Computed values

compound; case; method; result
the gas-phase reaction Ba(OiPr)2 → Ba(OiPr) + OiPr; -; PBE0-D3(BJ); "Ba-O distance to the leaving ligand in the reactant 2.253 Å; total Wiberg-Mayer bond order to the leaving ligand 0.33; relaxed force constant of the bond that breaks 175 N/m; Bader charge on the leaving ligand in the reactant -0.79 e; electronic dissociation energy to unrelaxed fragments 388 kJ/mol"
gas-phase reaction Ba(dmamp)2 → Ba(dmamp) + dmamp; dmamp: 1-dimethylamino-2-methyl-2-propoxo; PBE0-D3(BJ); "Ba-O distance to the leaving ligand in the reactant 2.335 Å; Ba-N distance to the leaving ligand in the reactant 2.867 Å; total Wiberg-Mayer bond order to the leaving ligand 0.37; Bader charge on the leaving ligand in the reactant -0.78 e; electronic dissociation energy to unrelaxed fragments 452 kJ/mol"